When BaIrO2 (Cmcm, no. 63) (+2% (010) biaxial strain, out-of-plane dimension fixed) is calculated with rVV10+SOC, the average DOS within approximately ±0.2 eV of the Fermi level is 0.422 states/eV per atom.